Simulation summary

Formula & Symmetry & Theory & Remark & Effective mass of electrons [m_e] \\
\hline
NaKTe & F$\bar{4}$3m, No. 216 & AK13 & - & 0.49 \\
K2LiScI3Br3 & Cm & r²SCAN & doubtful & 2.32 \\
Mg$_{2}$TaN$_{3}$ & C2/c, No. 15 & rev-vdW-DF2 & - & 0.60 \\
Cs$_{3}$AuBr$_{2}$ & I4/mmm, No. 139 & WC & - & 0.50 \\